First-principles data

Compound, Space group, System, Method, Density of states within about 0.2 eV of the Fermi level [states/eV per atom], Energy relative to the unstrained cell [meV/atom], "Uniaxial stress, positive in tension [GPa]"
Sn3Ge2, "Imm2, #44", -1.5% uniaxial strain along [001], PBEsol, 0.090, 1.112, -0.724